rhombohedral Sc-Hf-Mn-Co compound ScHfMnCo3 [R3m, no. 160] / r2SCAN+rVV10 / volume: 13.9 Å³/atom
orthorhombic CuAl2Sn2P5 (copper aluminum tin phosphide) [P21212, no. 18] / r2SCAN+rVV10 / net magnetic moment: 0.00 μB/atom